Computed values

monolayer PdS2 on TiSe2 by r2SCAN+rVV10 → unrelaxed work of separation 0.280 J/m², spacing 3.161 Å, work function of the contact 5.458 eV, change of vacuum level on adding the sheet -0.145 eV
Ru(10-10) contact to single-layer h-BN by r2SCAN+rVV10 → unrelaxed work of separation 0.772 J/m², spacing 2.653 Å, work function of the contact 4.881 eV, change of vacuum level on adding the sheet -1.225 eV
TaN(110) contact to single-layer PtTe2 by r2SCAN+rVV10 (remark: the sheet didn't stay whole) → unrelaxed work of separation 1.735 J/m², spacing 2.604 Å, work function of the contact 4.268 eV, change of vacuum level on adding the sheet 0.306 eV
graphite contact to single-layer MoTe2 by r2SCAN+rVV10 → unrelaxed work of separation 0.319 J/m², spacing 3.676 Å, work function of the contact 4.305 eV, change of vacuum level on adding the sheet 0.284 eV